Computed values

With r2SCAN+U, we obtain for NiCr₃(SO₄)₆ (space group R3, no. 146) a ratio of bulk to shear moduli (K/G) of 1.49, a compressional wave velocity of 6.10 km s⁻¹, a transverse acoustic velocity of 3.63 km s⁻¹, an average speed of sound of 4.02 km s⁻¹, a T_D of 517 K and a minimum phonon thermal conductivity of 1.4 W/mK.
With r2SCAN, we obtain for La₅ZnSi₃ (space group P-62m, no. 189) (remark: metallic, and in good metals electrons carry most of the heat) a ratio of bulk to shear moduli (K/G) of 2.82, a compressional wave velocity of 3.77 km s⁻¹, a transverse acoustic velocity of 1.85 km s⁻¹, an average speed of sound of 2.08 km s⁻¹, a T_D of 205 K and a minimum phonon thermal conductivity of 0.46 W/mK.
With r2SCAN, we obtain for Ca₄La₂As₃O₂ (space group I4/mmm, no. 139) (remark: metallic, and in good metals electrons carry most of the heat) a ratio of bulk to shear moduli (K/G) of 1.64, a compressional wave velocity of 5.24 km s⁻¹, a transverse acoustic velocity of 3.04 km s⁻¹, an average speed of sound of 3.38 km s⁻¹, a T_D of 353 K and a minimum phonon thermal conductivity of 0.78 W/mK.
Calculations on Ba₂SrCu₂ (space group P4/mbm, no. 127) with r2SCAN (remark: metallic, and in good metals electrons carry most of the heat) yield a ratio of bulk to shear moduli (K/G) of 1.95, a compressional wave velocity of 2.64 km s⁻¹, a transverse acoustic velocity of 1.46 km s⁻¹, an average speed of sound of 1.62 km s⁻¹, a T_D of 147 K and a minimum phonon thermal conductivity of 0.29 W/mK.
Calculations on Y₃RhAg₂In₃ (space group P-62m, no. 189) with r2SCAN (remark: metallic, and in good metals electrons carry most of the heat) yield a ratio of bulk to shear moduli (K/G) of 2.51, a compressional wave velocity of 4.15 km s⁻¹, a transverse acoustic velocity of 2.12 km s⁻¹, an average speed of sound of 2.37 km s⁻¹, a T_D of 250 K and a minimum phonon thermal conductivity of 0.59 W/mK.
Calculations on Ba2Pd3InGa4 (space group P-4m2) with r2SCAN (remark: metallic, and in good metals electrons carry most of the heat) yield a ratio of bulk to shear moduli (K/G) of 5.14, a compressional wave velocity of 3.43 km s⁻¹, a transverse acoustic velocity of 1.35 km s⁻¹, an average speed of sound of 1.53 km s⁻¹, a T_D of 162 K and a minimum phonon thermal conductivity of 0.43 W/mK.
With r2SCAN, we obtain for Dy2OS2 (space group P21/c) a ratio of bulk to shear moduli (K/G) of 2.09, a compressional wave velocity of 4.83 km s⁻¹, a transverse acoustic velocity of 2.61 km s⁻¹, an average speed of sound of 2.91 km s⁻¹, a T_D of 324 K and a minimum phonon thermal conductivity of 0.78 W/mK.
Calculations on AlP₃ (space group R-3m, no. 166) with r2SCAN (remark: metallic, and in good metals electrons carry most of the heat) yield a ratio of bulk to shear moduli (K/G) of 1.80, a compressional wave velocity of 6.68 km s⁻¹, a transverse acoustic velocity of 3.78 km s⁻¹, an average speed of sound of 4.20 km s⁻¹, a T_D of 485 K and a minimum phonon thermal conductivity of 1.2 W/mK.
With r2SCAN, we obtain for BaNbTeO₆ (space group P-31c, no. 163) (remark: metallic, and in good metals electrons carry most of the heat) a ratio of bulk to shear moduli (K/G) of 2.80, a compressional wave velocity of 4.93 km s⁻¹, a transverse acoustic velocity of 2.42 km s⁻¹, an average speed of sound of 2.72 km s⁻¹, a T_D of 321 K and a minimum phonon thermal conductivity of 0.85 W/mK.
Calculations on ilmenite-type CuVO₃ (space group R-3, no. 148) with r2SCAN yield a ratio of bulk to shear moduli (K/G) of 4.43, a compressional wave velocity of 6.32 km s⁻¹, a transverse acoustic velocity of 2.63 km s⁻¹, an average speed of sound of 2.98 km s⁻¹, a T_D of 413 K and a minimum phonon thermal conductivity of 1.4 W/mK.
Calculations on C₆H₂₂N₄OS₃Sn (space group P-1, no. 2) with r2SCAN+rVV10 yield a ratio of bulk to shear moduli (K/G) of 2.43, a compressional wave velocity of 4.03 km s⁻¹, a transverse acoustic velocity of 2.08 km s⁻¹, an average speed of sound of 2.32 km s⁻¹, a T_D of 327 K and a minimum phonon thermal conductivity of 1.0 W/mK.
With r2SCAN, we obtain for MoRh₂Pt₄ (space group C2/m, no. 12) (remark: metallic, and in good metals electrons carry most of the heat) a ratio of bulk to shear moduli (K/G) of 2.33, a compressional wave velocity of 5.03 km s⁻¹, a transverse acoustic velocity of 2.63 km s⁻¹, an average speed of sound of 2.94 km s⁻¹, a T_D of 357 K and a minimum phonon thermal conductivity of 0.95 W/mK.
With r2SCAN, we obtain for LaCuPF (space group P4/nmm) (remark: metallic, and in good metals electrons carry most of the heat) a ratio of bulk to shear moduli (K/G) of 1.83, a compressional wave velocity of 5.52 km s⁻¹, a transverse acoustic velocity of 3.11 km s⁻¹, an average speed of sound of 3.46 km s⁻¹, a T_D of 404 K and a minimum phonon thermal conductivity of 1.0 W/mK.
Calculations on ZrTi3As4 (space group P3m1) with r2SCAN (remark: metallic, and in good metals electrons carry most of the heat) yield a ratio of bulk to shear moduli (K/G) of 1.65, a compressional wave velocity of 6.10 km s⁻¹, a transverse acoustic velocity of 3.53 km s⁻¹, an average speed of sound of 3.92 km s⁻¹, a T_D of 445 K and a minimum phonon thermal conductivity of 1.1 W/mK.
With r2SCAN, we obtain for Ca3NbO6 (space group P21/c) a ratio of bulk to shear moduli (K/G) of 2.19, a compressional wave velocity of 7.02 km s⁻¹, a transverse acoustic velocity of 3.74 km s⁻¹, an average speed of sound of 4.18 km s⁻¹, a T_D of 526 K and a minimum phonon thermal conductivity of 1.4 W/mK.
With r2SCAN, we obtain for monoclinic lithium stannate a ratio of bulk to shear moduli (K/G) of 1.70, a compressional wave velocity of 5.92 km s⁻¹, a transverse acoustic velocity of 3.40 km s⁻¹, an average speed of sound of 3.78 km s⁻¹, a T_D of 523 K and a minimum phonon thermal conductivity of 1.5 W/mK.